According to r2SCAN+rVV10, the band of the Si-O stretch of OH bonded to Si (mixed with the motion of the slab's own bonds; 3 modes per cell) at the reacting site after the step Mo(CO)6 → Mo(CO)5* + CO on hydroxylated α-cristobalite SiO2(101) (single silanols, 4.9 OH/nm²) (1.6 nm² cell) (remark: the product may have lower forms) has an average bond length for the stretching mode of 1.622 Å, a longitudinal Cartesian force constant between the bonded atoms of 27.8 eV/Å² and a participation of the named motion in the band of 73 %.
According to r2SCAN+rVV10, the band of the N-H stretch of NH bonded to two Si (one mode per cell) at the reacting site after the step N-H* + Hf(OMe)4 → N-Hf(OMe)3* + MeOH on (0001) face of beta-Si3N4 carrying 6.0 NH2 sites and 6.0 NH sites per nm² (1.5 nm² cell) (remark: the product may have lower forms) has an average bond length for the stretching mode of 1.014 Å and a longitudinal Cartesian force constant between the bonded atoms of 40.7 eV/Å².
According to r2SCAN+rVV10, the band of the Si-Cl stretch of Cl bonded to Si (the higher in wavenumber of 2 such; one mode per cell) on dimerized Si(100) slab (2×1 reconstruction, one terminal Cl per dimer atom) (1.2 nm² cell) has an average bond length for the stretching mode of 2.057 Å and a longitudinal Cartesian force constant between the bonded atoms of 14.9 eV/Å².